vdW-DF-cx gives tetragonal In$_7$P$_5$As$_2$ [I-4m2] (under biaxial strain of +1.5% in the (100) plane) (remark: doubtful: the gap is so narrow that the bands may be crossed or inverted) a computed band gap of 0.1 eV.
GFN1-xTB (tight binding) gives Ga6NP4As [P3m1] a volume of 21 Å³/atom.
GGA-PBEsol predicts that orthorhombic Hg$_4$MgSe$_4$Te [Imm2] has a formation energy of -0.3 eV/atom.
GGA-PBEsol predicts that eta-AuSn$_4$ [Ccce] (orthorhombic Ccce starting geometry) has a density of states within about 0.2 eV of the Fermi level of 0.443 states/eV per atom.